Simulation summary

With r2SCAN, we obtain for the Σ13 (31-40)[0001] symmetric tilt grain boundary in hcp Re a minimum Re-Re internuclear distance of 2.45 Å.